DFT results

HSE06@PBE predicts that Ga4TeSe3 (P3m1) (-0.75% uniaxial strain along [1-100]) has a theoretical lowest direct bandgap of 1.168 eV.